Simulation summary

- reaction N2H4* → 2 NH2* on Ru(0001) precovered with 1.3 dmpd per nm², 1.59 nm² cell, dmpd: 2,4-dimethylpentadienyl: harmonic transition-state theory on r²SCAN+rVV10//rev-vdW-DF2 (remark: the same calculation in rev-vdW-DF2 missed its lab check on clean surfaces' barriers) log10 of the rate constant of the forward reaction in s⁻¹ at 200 °C 10.1, log10 of the rate constant of the forward reaction in s⁻¹ at 300 °C 10.7, log10 of the rate constant of the forward reaction in s⁻¹ at 400 °C 11.1, log₁₀(k_−1/s⁻¹), reverse step, per site with θ = 1 for each reacting adsorbate, T = 300 °C -6.5
- initially bare Si(100), with buckled dimers (p(2×2)), then modified (added Br: 6.8 per nm²), recoil ejection of SiBr from the surface, kick along the outward normal to the group SiBr as a whole, which has 3 Si-Si bonds to the surface and whose Si lies 2.10 Å below the highest atom, 1.18 nm² cell at 0 K, one trajectory after a recoil of 16.57 eV: r²SCAN molecular dynamics normal kinetic energy of SiBr at 9.59 fs 15.62 eV, normal kinetic energy of SiBr at 19.66 fs 13.50 eV, normal kinetic energy of SiBr at 30.09 fs 11.24 eV, normal kinetic energy of SiBr at 42.84 fs 9.84 eV, normal kinetic energy of SiBr at 54.34 fs 9.00 eV, normal kinetic energy of SiBr at 66.46 fs 8.18 eV
- rock salt Zn0.67Mg0.33O with Se on 8.33% of the anion sites, σ = 0, single SQS configuration, Zn32Mg16O44Se4: r²SCAN+rVV10 mean Zn charge state from Bader partitioning, positive for electron loss 1.26 e, mean Mg charge state from Bader partitioning, positive for electron loss 1.75 e, mean O charge state from Bader partitioning, positive for electron loss -1.47 e, mean Se charge state from Bader partitioning, positive for electron loss -0.93 e
- α-cristobalite SiO2(101) with a single-silanol density of 4.9 nm⁻², band of the Si-O stretch of OH bonded to La and Si (2 modes per cell) at the reacting site before the step La-O-H* + Hf(NMe2)4 → La-O-Hf(NMe2)3* + HNMe2 (earlier: LaCp3 binds at O-H and loses Cp as CpH, then H2O replaces the grafted group's Cp with OH, releasing CpH (twice)), 1.6 nm² supercell: r²SCAN+rVV10 (remark: not checked against measurements; other bonds also changed, which the equation doesn't show) per-cell infrared absorption intensity for light polarized normal to the surface 56 km/mol